Calculated properties

formula, system, functional, remark, result
"Cl-terminated rutile TiO2(110) with terminal and bridging chlorine coverages of 2.6 and 2.6 nm⁻², respectively", "etch step *TiCl2 + *O + HF(g) + H2O(g) → *TiCl2-F + *O-H + H2O(g), where F is shared with Ti (HF splitting its H-F bond over TiCl2 and O, with H2O as the proton's relay), site with one Ti having initial d(Ti–O) = 1.83, 1.84, 1.96, 2.01 Å and d(Ti–Cl) = 2.47, 2.50 Å, cell area 1.15 nm²", RPBE//r2SCAN+rVV10, not checked against measurements; a barrierless path may exist; a higher saddle may lie on the way; includes the strain of a crowded layer; sensitive to the slab's thickness; the barrier may be largely the molecule's release from another site; the saddle covers only a later part of the step, E(TS) − E(adsorbed state) 0.78 eV; ETS relative to the separated reactants 0.13 eV
otherwise clean AlSb(110) surface, "reaction C(CH3)3* → H* + CH2C(CH3)2(g) (β-hydride elimination; the group's β H atom goes to a surface Sb atom that is bonded to its site) at two bonded surface atoms (Al-C(CH3)3 and bare Sb), surface supercell of 1.61 nm²", HSE06-D3(BJ)//r2SCAN+rVV10, not checked against measurements; a lower path may exist, "activation barrier 1.83 eV; energy barrier of the reverse surface reaction, from adsorbed products 0.49 eV"